Simulation summary

* O vacancy in amorphous In–Ga–Zn–O with a cation ratio In:Ga:Zn of 1:1:2, 162-atom sample no. 5: HSE06 (relaxed in HSE06) + transition-state theory with r²SCAN prefactors (remark: a learned potential made the glass; not checked against measurements) log10 D (cm²/s) at 100 °C, EF at the CBM, with trapping in charge state 0 -22.6, log10 D (cm²/s) at 200 °C, EF at the CBM, with trapping in charge state 0 -17.8, log10 D (cm²/s) at 300 °C, EF at the CBM, with trapping in charge state 0 -14.6, log10 D (cm²/s) at 400 °C, EF at the CBM, with trapping in charge state 0 -12.4
* a-Ga-Zn-O (Ga:Zn = 1:5) containing an H_i defect, 150-atom sample no. 7: HISS + transition-state theory with r²SCAN prefactors (remark: a learned potential made the glass; the activation energy is too high, to judge by measurements) log10 D (cm²/s) at 300 °C, EF at the CBM, with trapping in charge state -1 -14.3, log10 D (cm²/s) at 400 °C, EF at the CBM, with trapping in charge state -1 -12.3
* interstitial H in a-InGaZnO4 cooled at a rate of 3 K ps⁻¹, mean over samples: r²SCAN + transition-state theory (remark: a learned potential made the glass; the activation energy is too high, to judge by measurements) log10 D (cm²/s) at 100 °C, EF at the CBM, with trapping in charge state -1 -17.4, log10 D (cm²/s) at 200 °C, EF at the CBM, with trapping in charge state -1 -14.0, log10 D (cm²/s) at 300 °C, EF at the CBM, with trapping in charge state -1 -11.8, log10 D (cm²/s) at 400 °C, EF at the CBM, with trapping in charge state -1 -10.2
* interstitial H in amorphous In-Ga-Zn oxide (In:Ga:Zn = 3:1:1), 168-atom sample no. 7: HSE06 (relaxed in HSE06) + transition-state theory with r²SCAN prefactors (remark: a learned potential made the glass; the activation energy is too high, to judge by measurements) log₁₀ Dq (cm² s⁻¹), q = +1, at 100 °C -17.8, log₁₀ Dq (cm² s⁻¹), q = +1, at 200 °C -14.3, log₁₀ Dq (cm² s⁻¹), q = +1, at 300 °C -12.0, log₁₀ Dq (cm² s⁻¹), q = +1, at 400 °C -10.4
* an O vacancy in amorphous In-Zn oxide (In:Zn = 2:1), 168-atom sample no. 8: r²SCAN + transition-state theory (remark: a learned potential made the glass; not checked against measurements; corrected for the glass's own relaxation) log₁₀ Dq (cm² s⁻¹), q = +2, at 100 °C -22.9, log₁₀ Dq (cm² s⁻¹), q = +2, at 200 °C -17.8, log₁₀ Dq (cm² s⁻¹), q = +2, at 300 °C -14.5, log₁₀ Dq (cm² s⁻¹), q = +2, at 400 °C -12.2
* a-Ga-Zn-O (Ga:Zn = 5:1) containing an H_i defect, 174-atom sample no. 3: HISS + transition-state theory with r²SCAN prefactors (remark: a learned potential made the glass; the activation energy is too high, to judge by measurements) log₁₀ Dq (cm² s⁻¹), q = +1, at 100 °C -20.7, log₁₀ Dq (cm² s⁻¹), q = +1, at 200 °C -16.6, log₁₀ Dq (cm² s⁻¹), q = +1, at 300 °C -14.0, log₁₀ Dq (cm² s⁻¹), q = +1, at 400 °C -12.1
* an O vacancy in amorphous In-Ga-Zn oxide (In:Ga:Zn = 2:1:2), 161-atom sample no. 3: HSE06 + transition-state theory with r²SCAN prefactors (remark: a learned potential made the glass; not checked against measurements) log₁₀ Dq (cm² s⁻¹), q = +2, at 100 °C -20.0, log₁₀ Dq (cm² s⁻¹), q = +2, at 200 °C -16.1, log₁₀ Dq (cm² s⁻¹), q = +2, at 300 °C -13.6, log₁₀ Dq (cm² s⁻¹), q = +2, at 400 °C -11.9
* interstitial H in a non-crystalline In-Ga-Zn mixed oxide (In:Ga:Zn = 10:1:1 by moles of metal), 177-atom sample no. 2: HSE06 + transition-state theory with r²SCAN prefactors (remark: a learned potential made the glass; the activation energy is too high, to judge by measurements) log₁₀ Dq (cm² s⁻¹), q = +1, at 100 °C -21.8, log₁₀ Dq (cm² s⁻¹), q = +1, at 200 °C -17.0, log₁₀ Dq (cm² s⁻¹), q = +1, at 300 °C -14.0, log₁₀ Dq (cm² s⁻¹), q = +1, at 400 °C -11.9
* a-In-Ga-O (In:Ga = 1:5) containing an H_i defect, 180-atom sample no. 2: HSE06 (relaxed in HSE06) + transition-state theory with r²SCAN prefactors (remark: a learned potential made the glass; the activation energy is too high, to judge by measurements) log10 D (cm²/s) at 100 °C, EF at the CBM, with trapping in charge state -1 -19.5, log10 D (cm²/s) at 200 °C, EF at the CBM, with trapping in charge state -1 -15.9, log10 D (cm²/s) at 300 °C, EF at the CBM, with trapping in charge state -1 -13.5, log10 D (cm²/s) at 400 °C, EF at the CBM, with trapping in charge state -1 -11.9
* interstitial H in amorphous In-Ga-Zn oxide (In:Ga:Zn = 2:1:3), mean over samples: r²SCAN + transition-state theory (remark: a learned potential made the glass; the activation energy is too high, to judge by measurements) log₁₀ Dq (cm² s⁻¹), q = +1, at 100 °C -18.3, log₁₀ Dq (cm² s⁻¹), q = +1, at 200 °C -14.7, log₁₀ Dq (cm² s⁻¹), q = +1, at 300 °C -12.4, log₁₀ Dq (cm² s⁻¹), q = +1, at 400 °C -10.8
* a-Ga-Zn-O (Ga:Zn = 1:2) containing an H_i defect, 156-atom sample no. 3: HISS + transition-state theory with r²SCAN prefactors (remark: a learned potential made the glass; the activation energy is too high, to judge by measurements) log₁₀ Dq (cm² s⁻¹), q = +1, at 100 °C -23.2, log₁₀ Dq (cm² s⁻¹), q = +1, at 200 °C -18.3, log₁₀ Dq (cm² s⁻¹), q = +1, at 300 °C -15.1, log₁₀ Dq (cm² s⁻¹), q = +1, at 400 °C -12.9
* O vacancy in amorphous In–Ga–Zn–O with a cation ratio In:Ga:Zn of 5:1:6, 162-atom sample no. 4: HSE06 + transition-state theory with r²SCAN prefactors (remark: a learned potential made the glass; not checked against measurements) log10 D (cm²/s) at 100 °C, EF at the CBM, with trapping in charge state 0 -18.7, log10 D (cm²/s) at 200 °C, EF at the CBM, with trapping in charge state 0 -15.0, log10 D (cm²/s) at 300 °C, EF at the CBM, with trapping in charge state 0 -12.6, log10 D (cm²/s) at 400 °C, EF at the CBM, with trapping in charge state 0 -10.9
* an O vacancy in amorphous Ga2O3, 180-atom sample no. 2: DD-PBE0 + transition-state theory with r²SCAN prefactors (remark: a learned potential made the glass; not checked against measurements) log₁₀ Dq (cm² s⁻¹), q = +2, at 100 °C -26.1, log₁₀ Dq (cm² s⁻¹), q = +2, at 200 °C -20.8, log₁₀ Dq (cm² s⁻¹), q = +2, at 300 °C -17.5, log₁₀ Dq (cm² s⁻¹), q = +2, at 400 °C -15.2
* a-In-Ga-O (In:Ga = 1:2) containing an H_i defect, 180-atom sample no. 2: HISS + transition-state theory with r²SCAN prefactors (remark: a learned potential made the glass; the activation energy is too high, to judge by measurements) log10 D (cm²/s) at 100 °C, EF at the CBM, with trapping in charge state -1 -20.8, log10 D (cm²/s) at 200 °C, EF at the CBM, with trapping in charge state -1 -16.5, log10 D (cm²/s) at 300 °C, EF at the CBM, with trapping in charge state -1 -13.8, log10 D (cm²/s) at 400 °C, EF at the CBM, with trapping in charge state -1 -11.8
* O vacancy in amorphous In–Zn–O with a cation ratio In:Zn of 5:1, 174-atom sample no. 1: DD-PBE0 + transition-state theory with r²SCAN prefactors (remark: a learned potential made the glass; not checked against measurements) log10 D (cm²/s) at 100 °C, EF at the CBM, with trapping in charge state 0 -18.2, log10 D (cm²/s) at 200 °C, EF at the CBM, with trapping in charge state 0 -14.7, log10 D (cm²/s) at 300 °C, EF at the CBM, with trapping in charge state 0 -12.4, log10 D (cm²/s) at 400 °C, EF at the CBM, with trapping in charge state 0 -10.9
* O vacancy in amorphous In–Ga–Zn–O with a cation ratio In:Ga:Zn of 3:1:2, 168-atom sample no. 6: HSE06 (relaxed in HSE06) + transition-state theory with r²SCAN prefactors (remark: a learned potential made the glass; not checked against measurements; corrected for the glass's own relaxation; a lower path may be missing) log10 D (cm²/s) at 200 °C, EF at the CBM, with trapping in charge state 0 -16.5
* interstitial H in a non-crystalline In-Ga-Zn mixed oxide (In:Ga:Zn = 2:3:1 by moles of metal), 174-atom sample no. 3: DD-PBE0 + transition-state theory with r²SCAN prefactors (remark: a learned potential made the glass; the activation energy is too high, to judge by measurements) log10 D (cm²/s) at 100 °C, EF at the CBM, with trapping in charge state -1 -18.2, log10 D (cm²/s) at 200 °C, EF at the CBM, with trapping in charge state -1 -14.5, log10 D (cm²/s) at 300 °C, EF at the CBM, with trapping in charge state -1 -12.1, log10 D (cm²/s) at 400 °C, EF at the CBM, with trapping in charge state -1 -10.5
* a-In-Zn-O (In:Zn = 1:2) containing an H_i defect, mean over samples: DD-PBE0 + transition-state theory with r²SCAN prefactors (remark: a learned potential made the glass; the activation energy is too high, to judge by measurements) log10 D (cm²/s) at 100 °C, EF at the CBM, with trapping in charge state -1 -18.0, log10 D (cm²/s) at 200 °C, EF at the CBM, with trapping in charge state -1 -14.4, log10 D (cm²/s) at 300 °C, EF at the CBM, with trapping in charge state -1 -12.0, log10 D (cm²/s) at 400 °C, EF at the CBM, with trapping in charge state -1 -10.4
* O vacancy in amorphous In–Ga–O with a cation ratio In:Ga of 1:1, 180-atom sample no. 8: DD-PBE0 + transition-state theory with r²SCAN prefactors (remark: a learned potential made the glass; not checked against measurements) log10 D (cm²/s) at 100 °C, EF at the CBM, with trapping in charge state 0 -26.2, log10 D (cm²/s) at 200 °C, EF at the CBM, with trapping in charge state 0 -20.6, log10 D (cm²/s) at 300 °C, EF at the CBM, with trapping in charge state 0 -17.0, log10 D (cm²/s) at 400 °C, EF at the CBM, with trapping in charge state 0 -14.5
* O vacancy in amorphous In–Ga–Zn–O with a cation ratio In:Ga:Zn of 1:1:4, 156-atom sample no. 4: HSE06 + transition-state theory with r²SCAN prefactors (remark: a learned potential made the glass; not checked against measurements; the highest saddle's energy is only estimated) log10 D (cm²/s) at 100 °C, EF at the CBM, with trapping in charge state 0 -21.2, log10 D (cm²/s) at 200 °C, EF at the CBM, with trapping in charge state 0 -16.9, log10 D (cm²/s) at 300 °C, EF at the CBM, with trapping in charge state 0 -14.1, log10 D (cm²/s) at 400 °C, EF at the CBM, with trapping in charge state 0 -12.1
* O vacancy in amorphous In–Ga–Zn–O with a cation ratio In:Ga:Zn of 3:2:1, 174-atom sample no. 6: HSE06 + transition-state theory with r²SCAN prefactors (remark: a learned potential made the glass; not checked against measurements) log10 D (cm²/s) at 100 °C, EF at the CBM, with trapping in charge state 0 -19.4, log10 D (cm²/s) at 200 °C, EF at the CBM, with trapping in charge state 0 -15.1, log10 D (cm²/s) at 300 °C, EF at the CBM, with trapping in charge state 0 -12.3, log10 D (cm²/s) at 400 °C, EF at the CBM, with trapping in charge state 0 -10.4
* interstitial H in amorphous In-Ga-Zn oxide (In:Ga:Zn = 1:3:2), 168-atom sample no. 6: HSE06 + transition-state theory with r²SCAN prefactors (remark: a learned potential made the glass; the activation energy is too high, to judge by measurements) log10 D (cm²/s) at 100 °C, EF at the CBM, with trapping in charge state -1 -16.3, log10 D (cm²/s) at 200 °C, EF at the CBM, with trapping in charge state -1 -12.9, log10 D (cm²/s) at 300 °C, EF at the CBM, with trapping in charge state -1 -10.7, log10 D (cm²/s) at 400 °C, EF at the CBM, with trapping in charge state -1 -9.2
* interstitial H in a non-crystalline In-Ga-Zn mixed oxide (In:Ga:Zn = 5:1:3 by moles of metal), 168-atom sample no. 6: r²SCAN + transition-state theory (remark: a learned potential made the glass; the activation energy is too high, to judge by measurements) log₁₀ Dq (cm² s⁻¹), q = +1, at 100 °C -18.3, log₁₀ Dq (cm² s⁻¹), q = +1, at 200 °C -14.7, log₁₀ Dq (cm² s⁻¹), q = +1, at 300 °C -12.3, log₁₀ Dq (cm² s⁻¹), q = +1, at 400 °C -10.7
* a-In-Ga-O (In:Ga = 2:1) containing an H_i defect, 180-atom sample no. 4: HSE06 + transition-state theory with r²SCAN prefactors (remark: a learned potential made the glass; the activation energy is too high, to judge by measurements) log₁₀ Dq (cm² s⁻¹), q = +1, at 100 °C -18.1, log₁₀ Dq (cm² s⁻¹), q = +1, at 200 °C -14.7, log₁₀ Dq (cm² s⁻¹), q = +1, at 300 °C -12.5, log₁₀ Dq (cm² s⁻¹), q = +1, at 400 °C -10.9